According to PBE+D3(BJ), monoclinic Ag5 Cu1 Ge2 [Pm] (fixed Ag5CuSn2 cell) (remark: doubtful: the k-mesh, or the interpolation on it, may be too coarse) has a density of states within about 0.2 eV of the Fermi level of 0.285 states/eV per atom.
At the WC level, PbSiCSn [R3m] (at 3 GPa) shows a density of states within about 0.2 eV of the Fermi level of 0.325 states/eV per atom.
According to DFT (LDA), AlB2-type scandium diboride [P6/mmm] (uniaxial strain ∥ [11-20]: +2%, transverse dimensions constant) has a density of states within about 0.2 eV of the Fermi level of 0.311 states/eV per atom and a mean Fermi velocity of 5.920 10⁵ m/s.
At the DFT-PBE level, rhombohedral Ag1 Ir3 Pt1 [R3m] shows a density of states within about 0.2 eV of the Fermi level of 1.213 states/eV per atom.
According to DFT-PBEsol, Ni3Au2Cd3 [Pmmm] (+3.38% shear strain between [100] and [001]) has a density of states within about 0.2 eV of the Fermi level of 0.429 states/eV per atom.
At the DFT-PBEsol level, orthorhombic Ag1 Ga1 O1 S1 [Pmm2] shows a density of states within about 0.2 eV of the Fermi level of 0.122 states/eV per atom.
At the rSCAN level, rhombohedral Cu4 Pt1 [R-3m] (+1% isotropic strain within the (0001) plane) shows a density of states within about 0.2 eV of the Fermi level of 0.328 states/eV per atom.
According to rSCAN, rock-salt TiN [Fm-3m] (+2% uniaxial strain along [001]) has a density of states within about 0.2 eV of the Fermi level of 0.414 states/eV per atom, a mean Fermi velocity of 7.200 10⁵ m/s, an energy relative to the unstrained cell of 6.248 meV/atom and a uniaxial stress, positive in tension of 10.48 GPa.
According to AM05, ZnCuO2 [P4mm] has a density of states within about 0.2 eV of the Fermi level of 0.228 states/eV per atom and a mean Fermi velocity of 5.308 10⁵ m/s.
According to DFT-PBE, hexagonal Ga3 In1 [P63/mmc] (remark: doubtful) has a density of states within about 0.2 eV of the Fermi level of 0.368 states/eV per atom.
At the vdW-DF-C09 level, monoclinic Nb1 Ni6 V1 [C2/m] (-2% axial strain in the [001] direction) shows a density of states within about 0.2 eV of the Fermi level of 0.537 states/eV per atom, an energy relative to the unstrained cell of 2.402 meV/atom and a uniaxial stress, positive in tension of -3.462 GPa.
At the WC level, tetragonal Mo1 Ni1 Ti2 [P4/mmm] shows a density of states within about 0.2 eV of the Fermi level of 0.912 states/eV per atom and a mean Fermi velocity of 2.932 10⁵ m/s.
According to rev-vdW-DF2, a sheet of TiSnS2Se2 (on the lattice of HfSnS2Se2) has a density of states within about 0.2 eV of the Fermi level of 0.378 states/eV per atom.
At the DFT-PBE level, ScTiGa2O6 [R3] shows a density of states within about 0.2 eV of the Fermi level of 0.478 states/eV per atom, a spin polarisation near the Fermi level of 97.46 % and a largest spin moment on one atom of 0.816 μB.
At the rSCAN level, trigonal As1 Ga4 Sb3 [P3m1] shows a density of states within about 0.2 eV of the Fermi level of 0.026 states/eV per atom.
At the DFT-PBEsol level, cubic Al1 Bi2 O6 Ru1 [Fm-3m] shows a density of states within about 0.2 eV of the Fermi level of 0.439 states/eV per atom and a spin polarisation near the Fermi level of -17.77 %.
At the DFT-r2SCAN level, trigonal Ag3 In1 [P-3m1] (+2.4% biaxial strain parallel to (0001), zero out-of-plane strain) shows a density of states within about 0.2 eV of the Fermi level of 0.273 states/eV per atom, an energy relative to the unstrained cell of 11.60 meV/atom and a mean in-plane stress, positive in tension of 3.783 GPa.
According to DFT-PBEsol, PtPdSi2 [P21/m] (-0.5% uniaxial strain along [100]) has a density of states within about 0.2 eV of the Fermi level of 0.235 states/eV per atom, an energy relative to the unstrained cell of 0.306 meV/atom and a uniaxial stress, positive in tension of -1.014 GPa.
At the DFT-PBEsol level, trigonal Cr1 N2 Zr1 [P-3m1] (fixed ZrMoN2 cell) shows a density of states within about 0.2 eV of the Fermi level of 0.561 states/eV per atom, a spin polarisation near the Fermi level of 5.50 % and a largest spin moment on one atom of 1.944 μB.
According to DFT (LDA), rhombohedral Al1 As4 B2 In1 [R3m] has a density of states within about 0.2 eV of the Fermi level of 0.062 states/eV per atom.
At the DFT-PBEsol level, monoclinic Al6 In1 [C2/m] (remark: doubtful: the k-mesh, or the interpolation on it, may be too coarse) shows a density of states within about 0.2 eV of the Fermi level of 0.397 states/eV per atom.
According to DFT-r2SCAN, tetragonal Hg1 Pb2 Sn2 Te5 [P4mm] (-1% isotropic strain within the (001) plane) (remark: doubtful: the k-mesh, or the interpolation on it, may be too coarse) has a density of states within about 0.2 eV of the Fermi level of 0.253 states/eV per atom, an energy relative to the unstrained cell of 2.366 meV/atom and a mean in-plane stress, positive in tension of -1.211 GPa.
At the DFT-PBE level, tetragonal In1 P1 Pd5 [P4/mmm] shows a density of states within about 0.2 eV of the Fermi level of 0.164 states/eV per atom.
At the DFT-r2SCAN level, tetragonal Cd1 Hg1 S1 Te1 [P4/mmm] (P = 1.5 GPa) shows a density of states within about 0.2 eV of the Fermi level of 0.212 states/eV per atom and a mean Fermi velocity of 8.240 10⁵ m/s.